Relaxed structures from a DFT study of the aqueous cleavage of the Si-C bond of Si(OH)3-CH3 (a cluster model of a low-k organosilicate) by OH⁻; 6 further explicit waters

They can include metastable forms and fragments. Learned potentials proposed many of the starting structures.

The reactants' complex (1 C, 19 H, 10 O and 1 Si atoms, charge -1, singlet), relaxed in B3LYP-D4 in a continuum of water:
31
pbc="F F F"
O -1.247 -0.192 -0.4
Si -0.862 1.268 0.149
O 0.795 1.516 0.015
O -1.191 1.459 1.767
C -1.755 2.649 -0.716
O -3.791 -0.884 -0.566
O -0.348 -1.051 -2.681
O 0.094 -0.562 3.197
O -0.146 -2.203 0.963
O 2.42 0.471 2.023
O 2.587 -1.749 0.282
O 2.025 -0.128 -1.847
H -4.123 -0.918 0.342
H 1.253 1.017 -0.7
H -0.8 0.771 2.357
H -2.847 2.545 -0.6
H -1.46 3.633 -0.317
H -1.529 2.637 -1.795
H -2.828 -0.609 -0.475
H -0.773 -0.548 -3.392
H -0.752 -0.697 -1.82
H -0.05 -1.25 2.503
H 0.977 -0.198 2.955
H -0.569 -1.469 0.428
H 0.801 -2.167 0.715
H 1.86 0.958 1.375
H 2.648 -0.347 1.531
H 3.273 -2.41 0.111
H 2.493 -1.232 -0.556
H 1.214 -0.479 -2.308
H 2.633 0.168 -2.541

The products' complex (1 C, 19 H, 10 O and 1 Si atoms, charge -1, singlet), relaxed in B3LYP-D4 in a continuum of water:
31
pbc="F F F"
O -0.948 -0.938 0.477
Si -0.916 0.499 1.315
O -0.823 0.037 2.909
O 0.256 1.464 0.846
C 2.276 -2.268 2.513
O 2.662 0.566 0.367
O -0.037 2.337 -1.59
O 0.087 -0.043 -3.009
O -2.428 1.153 1.157
O -2.785 1.904 -1.502
O -2.37 -0.843 -1.872
O 1.314 -1.465 -0.936
H -0.098 -1.194 0.029
H -0.664 0.742 3.553
H 0.122 2.05 -0.628
H 2.233 -3.005 3.328
H 1.352 -1.674 2.505
H 3.137 -1.601 2.667
H 3.053 0.261 1.199
H 0.458 3.159 -1.723
H 0.114 0.848 -2.588
H 2.383 -2.788 1.551
H -0.805 -0.379 -2.779
H -2.639 1.494 0.255
H 1.748 0.923 0.617
H -2.784 0.96 -1.771
H -1.853 2.188 -1.64
H -1.968 -0.986 -0.98
H -2.962 -1.595 -2.029
H 0.974 -1 -1.737
H 1.911 -0.807 -0.505

An intermediate (1 C, 19 H, 10 O and 1 Si atoms, charge -1, singlet), relaxed in B3LYP-D4 in a continuum of water:
31
pbc="F F F"
O 1.453 -0.833 -0.182
Si 1.36 0.861 -0.426
O 1.694 1.124 1.362
O 0.839 0.479 -2.087
C 2.906 1.823 -0.922
O -0.106 1.698 -0.169
O -0.586 -2.586 -0.437
O 0.128 -0.084 3.14
O -3.771 -0.106 1.005
O -2.531 1.01 -1.228
O -1.739 -1.752 1.97
O -1.297 -1.041 -2.683
H -0.219 -3.481 -0.487
H 2.627 1.03 1.601
H 0.768 1.272 -2.637
H 3.07 1.87 -2.009
H 2.851 2.854 -0.536
H 3.802 1.365 -0.467
H 1.699 -1.034 0.732
H 0.2 -1.977 -0.399
H -1.335 -2.108 1.147
H 0.711 -0.583 3.731
H 0.741 0.361 2.483
H -3.362 0.294 0.202
H -3.062 -0.687 1.368
H -1.669 1.307 -0.845
H -2.263 0.253 -1.797
H -0.166 2.073 0.721
H -1.045 -1.171 2.365
H -0.486 -0.486 -2.509
H -1.215 -1.745 -2.007
